When hexagonal Fe$_3$GeS$_4$O (P-6m2) (+2.4% biaxial strain in the (0001) plane) is calculated with PBE, the strain normal to the (0001) plane is -0.814 %.
We ran PBE on hexagonal Ti$_{12}$BCSi$_4$ (P-62m) (-1.6% biaxial strain in the (0001) plane) and found that its strain normal to the (0001) plane is 1.241 %.
We ran PBEsol on rhombohedral Hf$_2$Ta$_3$C$_5$ (R-3m) (+2% biaxial strain in the (0001) plane) and found that its strain normal to the (0001) plane is -1.233 %.
We ran rev-vdW-DF2 on hexagonal WMoTe$_4$ (P-6m2) (-3% biaxial strain in the (0001) plane) and found that its strain normal to the (0001) plane is 1.559 %.